With DFT-HSE06, we obtain for an O3≡Si• dangling bond near the SiO2/Si(001) interface (3.1 Å from interface 1 on the amorphous SiO2 side) (remark: one site in one model; one charge is only metastable; this method missed its lab check) a vertical trap level ET − EV(Si) for charge -1 → 0 of 0.17 eV, an E(q = 0, geometry of q = -1) − E(q = 0, relaxed geometry) of 1.35 eV and a configuration-coordinate difference ΔQ between the 0 and -1 charge states of 3.8 amu^½ Å. With DFT-HSE06, we obtain for an interstitial H atom near the interface of a HfO2 layer on Si(001) (0.3 Å into the Si from interface 1, the upper (001) face of Si against HfO2, bonded to 1 O at charge +1, bonded to 2 Hf at charge -1) (remark: one site in one model; one charge is only metastable; a lower state of another sort isn't counted; its depth differs with its charge; this method missed its lab check; includes rebonding) a vertical trap level ET − EV(Si) for charge 0 → +1 of 0.19 eV, an E(q = +1, geometry of q = 0) − E(q = +1, relaxed geometry) of 2.90 eV and a configuration-coordinate difference ΔQ between the +1 and 0 charge states of 8.8 amu^½ Å.